Formula  Symmetry  System  Functional  Remark  Result
GdMnRuGe2  #119  -  DFT-PBEsol  -  density of states within about 0.2 eV of the Fermi level 0.360 states/eV per atom; spin polarisation near the Fermi level -30.90 %; largest spin moment on one atom 6.823 μB
MnFe2Co4Pt2  #156  +1% biaxial strain in the (0001) plane  DFT-PBEsol  -  density of states within about 0.2 eV of the Fermi level 1.212 states/eV per atom; spin polarisation near the Fermi level -36.02 %; largest spin moment on one atom 2.764 μB; energy relative to the unstrained cell 1.851 meV/atom; mean in-plane stress, positive in tension 2.963 GPa
Ta3Ru3Pd2  #47  -0.75% biaxial strain in the (100) plane  DFT (r2SCAN)  -  density of states within about 0.2 eV of the Fermi level 0.695 states/eV per atom; energy relative to the unstrained cell 2.100 meV/atom; mean in-plane stress, positive in tension -2.890 GPa
NbMn2Te6  C2/m  +0.8% biaxial strain in the (010) plane  hybrid DFT (HSE06)  -  density of states within about 0.2 eV of the Fermi level 0.433 states/eV per atom; spin polarisation near the Fermi level 37.81 %; largest spin moment on one atom 3.962 μB
Ni6BBi2  #225  +1% uniaxial strain along [110]  DFT-PBEsol  -  density of states within about 0.2 eV of the Fermi level 0.889 states/eV per atom; energy relative to the unstrained cell 0.147 meV/atom; uniaxial stress, positive in tension 0.496 GPa
dititanium carbide  #164  -  DFT (r2SCAN)  -  density of states within about 0.2 eV of the Fermi level 0.709 states/eV per atom; mean Fermi velocity 2.688 10⁵ m/s; shear modulus (Hill average) 57.74 GPa; Young's modulus (Hill average) 152.8 GPa; elastic constant C11 361.1 GPa; elastic constant C12 67.85 GPa
YHf2N3  #139  -  AM05  -  density of states within about 0.2 eV of the Fermi level 0.235 states/eV per atom
NbMoW5  #8  +3% biaxial strain in the (001) plane  TPSS  -  density of states within about 0.2 eV of the Fermi level 0.427 states/eV per atom
Hf2NiSi2  #12  -  DFT (r2SCAN)  -  density of states within about 0.2 eV of the Fermi level 0.512 states/eV per atom; shear modulus (Hill average) 91.02 GPa; Young's modulus (Hill average) 232.8 GPa; Poisson's ratio (Hill average) 0.279; longitudinal speed of sound in a polycrystal 5.411 km/s; transverse speed of sound in a polycrystal 2.996 km/s
Mg2Ni2Si3  #12  at 2 GPa  WC  -  density of states within about 0.2 eV of the Fermi level 0.291 states/eV per atom
BaRhIrSn2  #129  -  hybrid DFT (HSE06)  doubtful: the k-mesh, or the interpolation on it, may be too coarse  density of states within about 0.2 eV of the Fermi level 0.490 states/eV per atom
Zr6CSb  #148  -  MS-B86bl  -  density of states within about 0.2 eV of the Fermi level 0.642 states/eV per atom
CoNi3SiGe  #187  -  DFT-PBEsol  -  density of states within about 0.2 eV of the Fermi level 0.649 states/eV per atom
Zr2CuAs2  P63/mmc  -  DFT-PBEsol  -  density of states within about 0.2 eV of the Fermi level 0.509 states/eV per atom; shear modulus (Hill average) 57.85 GPa; Young's modulus (Hill average) 152.1 GPa; elastic constant C11 219.5 GPa; elastic constant C12 113.2 GPa; elastic constant C13 109.6 GPa
ZrV2N  #65  -  DFT-PBEsol  -  density of states within about 0.2 eV of the Fermi level 1.048 states/eV per atom; mean Fermi velocity 2.111 10⁵ m/s
Mg4Pt3In  #123  -  LDA (VWN)  -  density of states within about 0.2 eV of the Fermi level 0.300 states/eV per atom